Computed values

YZrNi2 (space group P2_1/m, monoclinic) was studied in DFT (r2SCAN), where its ε1 at 633 nm equals 0.32 and its Im(ε) at 633 nm equals 22. Within DFT (r2SCAN), Sc3Al2 (space group P42/mnm) is found to have a stiffness matrix element C11 of 132 GPa, a stiffness matrix element C12 of 52.0 GPa, a stiffness matrix element C13 of 47.1 GPa, a stiffness matrix element C33 of 134 GPa, a stiffness matrix element C44 of 63.3 GPa and a stiffness matrix element C66 of 64.6 GPa. Within DFT (r2SCAN), CsRb14Tl27 (space group P-62m, hexagonal) is found to have a calculated band gap with SOC of 0.00 eV. PtCuAg (space group I4mm) was studied in DFT (r2SCAN), where its Bader volume averaged over Pt sites equals 17.5 Å³, its Bader volume averaged over Cu sites equals 11.0 Å³ and its Bader volume averaged over Ag sites equals 15.3 Å³. Nb2Pd9Cu (space group P4/mmm) was studied in DFT (r2SCAN), where its calculated electronic band gap equals 0.00 eV. Within r²SCAN+rVV10 shifted to the HSE06 gap, tetragonal perovskite cesium lead iodide dibromide (space group P4/mbm, tetragonal) is found to have an ordinary-ray index of refraction at a wavelength of 589 nm of 2.19 and a refractive index for 589 nm light polarised parallel to the c-axis of 2.72. Within r²SCAN shifted to the HSE06 gap, Li3YPu2S6 (space group C2/m) is found to have a refractive index along c* at a wavelength of 589 nm of 2.30, an index of refraction for a-polarized light (589 nm) of 2.54 and a refractive index at 589 nm for light polarized along b of 2.60. Within r²SCAN+rVV10, BiScS2 (space group P2/c, monoclinic) is found to have a rigidity modulus of 19.3 GPa, a Young's modulus of 52.9 GPa, a transverse contraction ratio of 0.37, a density ρ of 5.41 g/cm3, an incompressibility K of 64.8 GPa and a universal anisotropy index A^U of 8.6. V3Pd2Pt3 (space group Immm, orthorhombic) was studied in DFT (r2SCAN), where its minimum vanadium–palladium bond distance d_min equals 2.67 Å and its minimum vanadium–platinum bond distance d_min equals 2.68 Å. Within r²SCAN+rVV10, Rb2CdU3S8 (space group R3m) is found to have a Vzz(Cd) of 3.90 ×10²¹ V/m² and a Cd-site field-gradient asymmetry parameter of 0.00. Within r²SCAN+U, ThV2O6 (space group C2/m) is found to have a minimum vanadium–oxygen bond distance d_min of 1.85 Å and a minimum thorium–oxygen bond distance d_min of 2.34 Å. Within DFT (r2SCAN), Y6SnGe2S3 (space group C2/m) is found to have a CIE L* of 67, a CIELAB red-green coordinate a* of -2, a CIE 1976 b* coordinate of 2 and a C*ab of 3.